Computed values

crystal & symmetry & case & method & remark & result \\
\hline
Li3AuZnGaAs3 & C2221 & (310) surface, another cut & r²SCAN & - & surface energy 0.5 J/m2 \\
lithium thallium gallium fluoride (LiTl2GaF6) & No. 225 & (1 1 1) facet & r²SCAN & may be polar & surface energy 0.5 J/m2 \\
AgC2N3 & No. 11 & - & r²SCAN+rVV10 & - & highest vibration at Γ, without the longitudinal shift 2389 cm⁻¹; strongest Raman line between 120 and 400 cm⁻¹ 219 cm⁻¹; scattering efficiency of the strongest Raman line between 120 and 400 cm⁻¹ 609.4 10⁻⁹ per cm and steradian; share of the strongest Raman line between 120 and 400 cm⁻¹ in the spectrum's area 22 %; scattering efficiency of all the Raman lines between 120 and 400 cm⁻¹, longitudinal ones aside 641.5 10⁻⁹ per cm and steradian \\
MgZnNI & Pbca & temperature: 300 & Boltzmann equation in PET-MAD, on a structure that the potential relaxed and DFT didn't & - & mean lattice thermal conductivity at 300 K by the Boltzmann equation in a learned potential 0.68 W/(m K); lattice thermal conductivity in its best direction at 300 K by the Boltzmann equation in a learned potential 0.82 W/(m K); lattice thermal conductivity in its worst direction at 300 K by the Boltzmann equation in a learned potential 0.60 W/(m K); ratio of the best direction's lattice thermal conductivity to the worst's at 300 K by the Boltzmann equation in a learned potential 1.37; mean lattice thermal conductivity with one isotope of each element at 300 K by the Boltzmann equation in a learned potential 0.69 W/(m K); mean width of the phonons, as a share of their frequency, at 300 K by the Boltzmann equation in a learned potential 7.05 % \\
Cd2Hf7O16 & R-3 & - & r²SCAN & - & magnetic moment 0.0 μB/atom \\
Ag3AsS4 & No. 31 & - & r²SCAN & - & electronic permittivity by r2SCAN 7.45 \\
scandium molybdenum carbide (ScMo2C3) & No. 194 & spin-orbit: if heavy & r²SCAN & - & logarithmic mean energy of the phonons that couple in r2SCAN, with any correction for spin-orbit coupling 37.9 meV; London penetration depth without defects in r2SCAN, with any correction for spin-orbit coupling 60 nm; coherence length without defects in r2SCAN, with any correction for spin-orbit coupling 42 nm; spread of the superconducting gap over the Fermi surface in r2SCAN, with any correction for spin-orbit coupling 32 %; product of λ and the phonons' mean square energy in r2SCAN, with any correction for spin-orbit coupling 1558 meV² \\
ZnAs2Cl2 & No. 10 & - & rev-vdW-DF2 & - & volume 25 Å³/atom \\
lithium aluminum oxide (LiAlO2) & No. 62 & - & r²SCAN+rVV10 & - & magnetic moment 0.0 μB/atom \\
rubidium palladium telluride (Rb2Pd3Te4) & No. 69 & - & HSE06 & - & calculated band gap 1.0 eV \\
Mg3Ga2Te4 & I41/amd & - & r²SCAN+rVV10 & - & magnetic moment 0.0 μB/atom \\
Sn16Te7O40 & No. 1 & - & HSE06 & - & calculated band gap 0.5 eV \\
Pt2Ga2Al & P3m1 & - & r²SCAN & - & bulk modulus 164 GPa \\
tin tungsten oxide (Sn3W2O9) & No. 176 & - & TASK & - & calculated excess of the least direct gap over the band gap in TASK 0.09 eV \\
iridium molybdenum oxide (Ir2MoO6) & No. 136 & - & r²SCAN+U & - & volume 11 Å³/atom \\
alpha-Rh2O3 & - & - & a fit to the RPA's screening (on r²SCAN's bands) & - & inverse range of the screening 1.50 Å⁻¹ \\